Simulation summary

Compound	Symmetry	Case	Method	Remark	Surface energy [J/m2]
Hf6ZrTi2	No. 191	(11-20) facet, 9.7 Å thick film	HSEsol	doubtful: it includes the strain energy of another functional's geometry	2.1